Computed values

## Ag<sub>4</sub>Cu<sub>3</sub>In<sub>3</sub> (space group No. 38), external pressure of 5 GPa
PBEsol results
lattice parameter along the a axis: 4.582 Å
unit-cell parameter b: 2.885 Å
c: 24.38 Å
mass per unit volume: 9.963 g/cc
average nearest-neighbor distance: 2.724 Å
shortest In–X distance (X in the first shell): 2.658 Å

## ZrTi2NbSi8 (space group Pm), -2% uniaxial strain along [100]
r2SCAN results
lattice parameter along the a axis: 6.995 Å
unit-cell parameter b: 3.618 Å
c: 7.272 Å
mass per unit volume: 4.690 g/cc
average nearest-neighbor distance: 2.502 Å
shortest Nb–X distance (X in the first shell): 2.638 Å

## K<sub>4</sub>Ag<sub>2</sub>AsBi (space group No. 38), biaxially strained by +3% in the (001) plane
PBEsol results
lattice parameter along the a axis: 6.321 Å
unit-cell parameter b: 10.60 Å
c: 7.902 Å
mass per unit volume: 4.116 g/cc
average nearest-neighbor distance: 3.035 Å
shortest Ag–X distance (X in the first shell): 2.516 Å

## TiCoCu<sub>2</sub> (space group No. 99), external pressure of 3 GPa
PBEsol results
lattice parameter along the a axis: 3.021 Å
c: 5.219 Å
mass per unit volume: 8.154 g/cc
average nearest-neighbor distance: 2.437 Å
shortest Cu–X distance (X in the first shell): 2.440 Å
longest center-to-vertex distance in the Cu coordination polyhedron: 3.021 Å

## ordered In0.25Ga0.25Al0.5P (space group R3m, No. 160), ε_[0001] = -1.5%, uniaxial
PBEsol results
lattice parameter along the a axis: 3.945 Å
c: 76.05 Å
mass per unit volume: 3.522 g/cc
average nearest-neighbor distance: 2.365 Å
shortest Al–X distance (X in the first shell): 2.336 Å
longest center-to-vertex distance in the Al coordination polyhedron: 2.389 Å

## Zr<sub>2</sub>Co<sub>3</sub>Ge (space group No. 194)
PBE results
lattice parameter along the a axis: 5.056 Å
c: 7.754 Å

## YSc<sub>2</sub>InN<sub>4</sub> (space group No. 99), biaxially strained by -0.75% in the (001) plane
PBEsol results
lattice parameter along the a axis: 3.240 Å
c: 9.350 Å
mass per unit volume: 5.915 g/cc
average nearest-neighbor distance: 2.218 Å
shortest Y–X distance (X in the first shell): 2.299 Å
longest center-to-vertex distance in the Y coordination polyhedron: 2.447 Å

## ordered Sc<sub>0.25</sub>Al<sub>0.75</sub>N (space group No. 8)
r2SCAN results
lattice parameter along the a axis: 20.94 Å
unit-cell parameter b: 3.203 Å
c: 5.608 Å
mass per unit volume: 3.331 g/cc
average nearest-neighbor distance: 1.906 Å
cell angle beta (conventional cell): 105.3 deg